Calculated properties

compound; symmetry; system; method; remark; electron affinity χ [eV]
(10-10) InAlO₃ surface; No. 194; 5.6 Å slab; DFT-r2SCAN; -; 4.1
(11-20) Si₂CGe surface; No. 156; 6.9 Å slab; optB88-vdW; -; 4.5
ordered In₀.₅Ga₀.₅Se; No. 156; 2D sheet, 1-layer-thick film; optB86b-vdW; doubtful; 4.6
H4CdZnO4; P2/m; sheet, 1 layer; r²SCAN+D3(BJ); -; 1.5